- Cs6GaBi3 [P21/m]: HSE06 with spin-orbit coupling band gap by HSE06 with spin-orbit coupling 0.43 eV, inversion energy by HSE06 (negative if inverted) 0.49 eV
- Ba3Pb2Sn2Ge2 [P-1]: HSE06 with spin-orbit coupling band gap by HSE06 with spin-orbit coupling 0.08 eV, inversion energy by HSE06 (negative if inverted) -2.06 eV